First-principles data

GaInPAs [P3m1, No. 156] was studied in HSE06@PBE, where its calculated bandgap energy equals 0.83 eV.

Within r²SCAN, TaPb2LaO6 [C2/m, No. 12] ((001) plane strained biaxially by -2.4%) is found to have a length of lattice vector a of 9.829 Å, a b lattice parameter of 5.762 Å, a lattice parameter c of 6.363 Å, a mass per unit volume of 9.021 g/cm³, a mean nearest-neighbour distance of 2.112 Å and a d_min(Ta–first shell) of 1.966 Å.